Computed values

At the r2SCAN+SOC level, a neutral vacancy on the W sublattice (site 4 of 4) in W5Mo7 in P2/m, no. 10 (periodic cell with 24 atoms) shows a density of states within about 0.4 eV of the Fermi level of 0.536 states/eV per atom.
According to DFT (PBEsol), a neutral vacancy on the Mg sublattice in MgScAu2 in P63/mmc, no. 194 (periodic cell with 32 atoms) has a density of states within about 0.4 eV of the Fermi level of 0.583 states/eV per atom.
At the WC level, Hf3Zr3CoIn2 in P-62m shows a density of states within about 0.4 eV of the Fermi level of 1.060 states/eV per atom.
According to hybrid DFT (HSE06), substitutional Cd on the Pd site (next to 8 Pd and 4 Ta) in TaPd6Bi in P4/mmm, no. 123 (substitution level 1/24) has a density of states within about 0.4 eV of the Fermi level of 0.479 states/eV per atom.
At the hybrid DFT (HSE06) level, substitutional As on the Ge site in SnCoGe in F-43m, no. 216 (substitution level 1/8) shows a density of states within about 0.4 eV of the Fermi level of 0.362 states/eV per atom.
At the DFT (PBEsol) level, substitutional Nb on the Ta site in TaVMo6 in P4/mmm, no. 123 (substitution level 1/4) shows a density of states within about 0.4 eV of the Fermi level of 0.535 states/eV per atom.
According to DFT (r2SCAN), substitutional Al on the Zn site (6-fold site) in SrZn2 in P63/mmc, no. 194 (substitution level 1/24) has a density of states within about 0.4 eV of the Fermi level of 0.463 states/eV per atom.
At the r2SCAN+rVV10 level, a neutral vacancy on the Br sublattice (site 1 of 2) in WTlOBr4 in C2/m, no. 12 (periodic cell with 28 atoms) shows a density of states within about 0.4 eV of the Fermi level of 0.578 states/eV per atom.